{"compound": "Hf₃TiO₈", "space_group": "#215", "system": "N_O center (3-fold site), sublattice concentration 1/16", "method": "SevenNet-0 (machine-learned potential)", "substitution energy E_sub [eV]": 5.11}